r2SCAN meta-GGA run on RhCu2Al4 (space group Cmmm) finished: elastic Debye temperature = 545.9 K
DD-r2SCANH run on ScInAl2N4 (space group Cmmm), at 6 GPa finished: calculated band gap = 3.77 eV
HSE06 hybrid DFT run on La2BiTe (space group Cmme), +1.5% biaxial strain in the (001) plane, other dimensions held finished: density of states within about 0.4 eV of the Fermi level = 0.413 states/eV per atom, energy relative to the unstrained cell = 6.142 meV/atom, mean in-plane stress, positive in tension = 1.801 GPa
MACE-MPA-0 (machine-learned potential) run on HgCd6Te7 (space group I-4m2) finished: energy of formation = -0.45 eV per atom
DFT (PBEsol) run on TlNbF8 (space group Amm2) finished: density = 5.431 g/cm³, mean distance to the nearest neighbour = 1.994 Å, lattice constant a = 7.143 Å, lattice constant b = 6.514 Å, lattice constant c = 5.905 Å, mean distance from the Tl site to its 6 nearest neighbours = 2.195 Å
r2SCAN meta-GGA run on Mn2Hf3Si4 (space group C2/m), ε_biax = +1.5% in the (001) plane finished: density of states within about 0.2 eV of the Fermi level = 0.494 states/eV per atom, mean in-plane stress, positive in tension = 5.104 GPa
DFT-LDA run on B1 CdO, ε_biax = +1% in the (001) plane finished: density of states within about 0.2 eV of the Fermi level = 0.207 states/eV per atom, mean Fermi velocity = 2.329 10⁵ m/s, energy relative to the unstrained cell = 1.780 meV/atom, mean in-plane stress, positive in tension = 2.181 GPa
r2SCAN meta-GGA run on KNaNpCl6 (space group Cm) (remark: doubtful) finished: hole mass (harmonic mean over directions) = 8.655 m_e
HSE06 hybrid DFT run on Pb2Mg2SSe3 (space group P4mm), +3% biaxial strain in the (110) plane, other dimensions held finished: mean distance to the nearest neighbour = 2.671 Å, shortest distance from Se to its first shell of neighbours = 2.641 Å, longest distance from Se to its first shell of neighbours = 3.695 Å
mBJ run on PbFCl-type LaSF finished: calculated smallest direct gap = 2.410 eV [observed: optical gap 3.0 eV (tetragonal, PbFCl type, diffuse reflectance)]
DFT (PBEsol) run on CaMn2O5 (space group Pmmn), +3% uniaxial strain along [001], other dimensions held finished: net moment = 0.00 μB per atom
DFT (PBEsol) run on Ti2CrRu (space group Fm-3m) finished: density of states within about 0.2 eV of the Fermi level = 1.072 states/eV per atom, mean Fermi velocity = 3.522 10⁵ m/s, spin polarisation near the Fermi level = -56.27 %, largest spin moment on one atom = 1.437 μB
DFT (PBEsol) run on CeFeO3 (space group R-3c) (remark: doubtful) finished: density = 7.423 g/cm³, mean distance to the nearest neighbour = 2.018 Å, lattice constant a = 5.470 Å, lattice constant c = 12.64 Å, mean distance from the Ce site to its 9 nearest neighbours = 2.543 Å [observed: CeFeO3 (perovskite, Pnma): density 6.827 g/cm³ (from unit-cell volume)]
mBJ run on Si3GeC6 (space group Cm), +2.4% uniaxial strain along [100] finished: calculated band gap = 1.17 eV
HSE06 hybrid DFT run on FeCo2Al4 (space group I4/mmm) (remark: doubtful) finished: density of states within about 0.2 eV of the Fermi level = 0.131 states/eV per atom, spin polarisation near the Fermi level = -46.58 %, largest spin moment on one atom = 2.143 μB
r2SCAN meta-GGA run on Ti4InN2S (space group P-6m2), ε_biax = +1.2% in the (11-20) plane finished: density of states within about 0.2 eV of the Fermi level = 0.538 states/eV per atom, energy relative to the unstrained cell = 4.029 meV/atom, mean in-plane stress, positive in tension = 3.952 GPa
DFT (PBEsol) run on HfPdGa (space group P-62m) finished: lowest optical phonon at the zone centre (negative if imaginary) = 96.71 cm⁻¹
MACE-MPA-0 (machine-learned potential) run on Ni3Pb4 (space group R-3m) finished: lowest optical phonon at the zone centre (negative if imaginary) = 56.30 cm⁻¹
SevenNet-l3i5 (machine-learned potential) run on ordered Sc0.6Ga0.4N (space group I-4m2) finished: lowest optical phonon at the zone centre (negative if imaginary) = 98.90 cm⁻¹
PET-MAD-S 1.6 (machine-learned potential) run on TaW2B4 (space group Immm) finished: volume = 9.8 Å³ per atom
rMS-RPBEl run on HfZrNb2Ga2 (space group P4/mmm) (remark: doubtful: it includes the strain energy of another functional's geometry) finished: energy of formation = -0.46 eV per atom
rev-vdW-DF2 run on Sn2SiSSe5 (space group P3m1) finished: volume = 24.6 Å³ per atom
HSE06+D3 run on NbSeSH (space group R3m), -3% uniaxial strain along [11-20] finished: volume = 15.3 Å³ per atom
MACE-MPA-0 (machine-learned potential) run on SrCaPb2Te4 (space group Imma) finished: energy of formation = -1.06 eV per atom